DFT results

Formula & Space group & System & Functional & Result \\
\hline
Ti$_2$Pd$_2$Au$_2$InAl & No. 115 & - & BEEF-vdW & density of states within about 0.4 eV of the Fermi level 0.623 states/eV per atom \\
Ni3Ga7 & Im-3m & Pd substituting for Ni, 1 in 12 & r2SCAN+rVV10 & density of states within about 0.4 eV of the Fermi level 0.240 states/eV per atom \\
TiRu$_4$NiAl$_2$ & No. 166 & neutral V$_{\mathrm{Al}}$ center, supercell size: 32 atoms & DFT (PBEsol) & density of states within about 0.4 eV of the Fermi level 0.904 states/eV per atom \\
Zr2Nb2Ta4SiGe3 & I4mm & - & AM05 & density of states within about 0.4 eV of the Fermi level 0.463 states/eV per atom \\
SrAgCu$_2$Sb$_2$ & No. 164 & - & vdW-DF3-opt1 & density of states within about 0.4 eV of the Fermi level 0.400 states/eV per atom \\
karelianite (V$_2$O$_3$) & - & Pb$_{\mathrm{V}}$ center, 1/16 substitution & r2SCAN+rVV10 & density of states within about 0.4 eV of the Fermi level 0.417 states/eV per atom; spin polarisation near the Fermi level 99.37 %; net spin moment of the cell 29 μB; largest spin moment on one atom 1.720 μB \\
La$_{10}$Sn$_3$Sb$_3$ & No. 189 & neutral V$_{\mathrm{Sn}}$ center, supercell size: 32 atoms & r2SCAN-L & density of states within about 0.4 eV of the Fermi level 1.117 states/eV per atom \\
BaV2P2 & I4/mmm & S substituting for P, 1 in 10 & DFT (PBEsol) & density of states within about 0.4 eV of the Fermi level 0.634 states/eV per atom \\
Hf$_3$Ge$_2$ & No. 127 & Ti$_{\mathrm{Ge}}$ center, 1/12 substitution & HSEsol & density of states within about 0.4 eV of the Fermi level 0.474 states/eV per atom \\
Si$_5$C$_3$ & No. 156 & neutral Li$_{\mathrm{i}}$ center, supercell size: 32 atoms & optB88-vdW & density of states within about 0.4 eV of the Fermi level 0.131 states/eV per atom \\
VIr$_6$Rh & No. 123 & - & HSE06 hybrid DFT & density of states within about 0.4 eV of the Fermi level 0.687 states/eV per atom \\
PtPd2Ag6 & C2/m & Au substituting for Ag (next to 8 Ag, 1 Pd and 3 Pt), 4.17% Au & r2SCAN meta-GGA & density of states within about 0.4 eV of the Fermi level 0.289 states/eV per atom \\
CaHf$_3$N$_4$ & No. 194 & - & MS-B86bl & density of states within about 0.4 eV of the Fermi level 0.235 states/eV per atom \\
TaNbGa & No. 42 & - & WC & density of states within about 0.4 eV of the Fermi level 0.847 states/eV per atom \\
VMo & No. 227 & neutral Vac$_{\mathrm{V}}$ center, supercell size: 32 atoms & r2SCAN+D3(BJ) & density of states within about 0.4 eV of the Fermi level 0.872 states/eV per atom \\
ZrIrIn$_5$ & No. 123 & Hf$_{\mathrm{Zr}}$ center, 1/4 substitution & HSE12s & density of states within about 0.4 eV of the Fermi level 0.353 states/eV per atom \\